First-principles data

PBEsol predicts that the band of the O-H stretch of weakly hydrogen-bonded OH bonded to Si (2 modes per cell) at the reacting site before the step O-HfCl3* + N2H4 → O-HfCl2(NHNH2)* + HCl (earlier: HfCl4 binds at O-H and loses Cl as HCl) on hydroxylated α-cristobalite SiO$_2$(101) (single silanols, 4.9 OH/nm²) (cell area 1.6 nm²) has an avg. bond length (stretching bonds) of 0.978 Å.